Simulation summary

According to RPBE on rescaled rev-vdW-DF2 geometries, Ru in place of one Nb atom 1.2 Å below the Si-terminated NbSi2(10-12) surface (remark: the same calculation in rev-vdW-DF2 missed its lab check on pure metals) has a substitution energy (Ru taken from solid Ru, Nb returned to solid Nb) of 0.08 eV and a segregation energy (from the like site 4.1 Å deep, negative if this site is favored) of -0.59 eV.
At the r²SCAN+rVV10 on rescaled rev-vdW-DF2 geometries level, Hf in place of one Si atom 4.4 Å below the Si-terminated tetragonal WSi2(112) surface (remark: the same calculation in rev-vdW-DF2 missed its lab check on pure metals) shows a substitution energy (Hf taken from solid Hf, Si returned to solid Si) of 1.28 eV.
According to RPBE on rescaled rev-vdW-DF2 geometries, the Ge_Ir defect 4.4 Å beneath the Al/Ir-terminated (110) surface of IrAl (remark: the same calculation in rev-vdW-DF2 missed its lab check on pure metals) has a substitution energy (Ge taken from solid Ge, Ir returned to solid Ir) of 3.23 eV.
At the BEEF-vdW on rescaled rev-vdW-DF2 geometries level, Pt substituting for one Rh atom 0.7 Å beneath the stepped Rh(211) surface (remark: the same calculation in rev-vdW-DF2 missed its lab check on pure metals) shows a substitution energy (Pt taken from solid Pt, Rh returned to solid Rh) of -0.32 eV and a segregation energy (from the like site 4.5 Å deep, negative if this site is favored) of -0.28 eV.
At the r²SCAN+rVV10 on rescaled rev-vdW-DF2 geometries level, the Pt_Ni defect 4.2 Å beneath the Al/Ni-terminated (110) surface of NiAl (remark: the same calculation in rev-vdW-DF2 missed its lab check on pure metals) shows a substitution energy (Pt taken from solid Pt, Ni returned to ferromagnetic solid Ni) of -0.53 eV.
According to RPBE on rescaled rev-vdW-DF2 geometries, a single platinum solute atom on a substitutional site 4.1 Å below the (111) surface of copper (remark: the same calculation in rev-vdW-DF2 missed its lab check on pure metals) has a substitution energy (Pt taken from solid Pt, Cu returned to solid Cu) of -0.64 eV.
According to rev-vdW-DF2, the B_Ti defect 0.2 Å beneath the Si/Ti-terminated (0001) surface of Ti5Si3 (B moves off-site on relaxation) (remark: this method missed its lab check on pure metals) has a substitution energy (B taken from gaseous BH3 minus 3/2 H2, Ti returned to solid Ti) of 0.30 eV and a segregation energy (from the like site 5.1 Å deep, negative if this site is favored) of -1.66 eV.
According to r²SCAN+rVV10 on rescaled rev-vdW-DF2 geometries, W in place of one Al atom 1.1 Å below the Al-terminated Al3Ta(110) surface (remark: the same calculation in rev-vdW-DF2 missed its lab check on pure metals) has a substitution energy (W taken from solid W, Al returned to solid Al) of 1.47 eV and a segregation energy (from the like site 4.0 Å deep, negative if this site is favored) of -0.31 eV.
According to BEEF-vdW on rescaled rev-vdW-DF2 geometries, Sn_Ru in RuAl(100) (Al-terminated, site depth 4.3 Å) (remark: the same calculation in rev-vdW-DF2 missed its lab check on pure metals) has a substitution energy (Sn taken from solid α-Sn, Ru returned to solid Ru) of 1.34 eV.
At the r²SCAN+rVV10 on rescaled rev-vdW-DF2 geometries level, substitutional Al at the Mo site 5.0 Å below the Si-terminated (112) surface of tetragonal MoSi2 (remark: the same calculation in rev-vdW-DF2 missed its lab check on pure metals) shows a substitution energy (Al taken from solid Al, Mo returned to solid Mo) of 3.15 eV.
According to BEEF-vdW on rescaled rev-vdW-DF2 geometries, a single Sb-for-Si substitution in the terminating Si plane of IrSi(011) (axes chosen so that b < a < c) (remark: the same calculation in rev-vdW-DF2 missed its lab check on pure metals) has a substitution energy (Sb taken from gaseous SbH3 minus 3/2 H2, Si returned to solid Si) of -1.59 eV.
At the r²SCAN+rVV10 on rescaled rev-vdW-DF2 geometries level, Ga in place of one Ni atom 0.7 Å below the Si-terminated NiSi2(111) surface (Ga relaxes off the site) (remark: the same calculation in rev-vdW-DF2 missed its lab check on pure metals) shows a substitution energy (Ga taken from gaseous GaH3 minus 3/2 H2, Ni returned to ferromagnetic solid Ni) of 0.54 eV and a segregation energy (from the like site 3.8 Å deep, negative if this site is favored) of -1.70 eV.